First-principles data

formula & theory & remark & result \\
\hline
vapor-phase SiHCl insertion into a bond of SiH(CH₃)₃ producing CH₃SiH(CH₃)SiHClCH₃ & ωB97M-V//ωB97X-D3(BJ) & - & reaction enthalpy at 298 K -180.4 kJ/mol; Gibbs energy of reaction at 100 °C and 1 bar -122.6 kJ/mol; Gibbs energy of reaction at 200 °C and 1 bar -106.3 kJ/mol; Gibbs energy of reaction at 300 °C and 1 bar -90.1 kJ/mol; Gibbs energy of reaction at 400 °C and 1 bar -74.0 kJ/mol \\
reaction MoCl₅(g) + Si₂Cl₆(g) → Mo(SiCl₃)Cl₄(g) + SiCl₄(g) & CCSD(T)//ωB97X-D3(BJ) & not checked against measurements; an atom bridges the metal and another atom in the product & reaction enthalpy at 298 K -46.9 kJ/mol \\